Within r²SCAN+rVV10, the reaction Si-O + H2 → Si-H + H-O of one molecule with one Si-O bond in Si40O70 model of amorphous SiOₓ with x = 1.75 (attack on Si bonded to 2 O and 2 Si, at one 1.65 Å bond chosen for a low-energy TS, the leaving O linking 2 Si at 146°) (remark: barely checked against measurements; the glass is a bond-switching model; probably about 0.2 eV too low, to judge by coupled cluster on molecules) is found to have a transition-state energy (relative to the free gas and the empty glass) of 1.81 eV and an activation barrier (from the molecule's lowest state beside the bond) of 1.91 eV.

Within GGA-PBEsol, the band of the rock of CH3 bonded to N (the 2nd highest in wavenumber of 4 such; one mode per cell) at the reacting site after the step SiMe3(NMe2) → SiMe3* + NMe2* on bare buckled-dimer Ge(100)-p(2×2) surface (1.3 nm² surface cell) (remark: not checked against measurements; the product may have lower forms) is found to have an infrared intensity (per cell, field normal to the surface) of 3.1 km/mol.

An O atom (bonded to 4 Ga; to 3 Ga without the defect; 2.36 Å from the defect) at interstitial H (charge -1; as H on metal; nearest metals Ga at 1.7 Å, Ga at 1.8 Å, Ga at 2.6 Å, Ga at 2.9 Å and Ga at 3.2 Å) in am-Ga2O3 was studied in LAK on r²SCAN geometries (remark: such values missed their lab check; a learned potential made the glass; usually not the lowest form at this charge), where its quadrupole coupling C_Q of ¹⁷O equals 4.89 MHz.

Within PBEsol ΔSCF on r²SCAN+rVV10 geometries, a C atom (bonded to 3 H and N; C-N 1.47 Å; one of 9 alike) of intact adsorbed Ta(NMe2)5 on bare monoclinic ZrO2(-111) (coverage 0.75 per nm²) (remark: its lab check passed, but had no case like this; partly dissociated, with a bond stretched by over 18%) is found to have a core-level C 1s binding energy (from the vacuum level of the adsorbate-free surface, calibrated to one measured line) of 290.27 eV.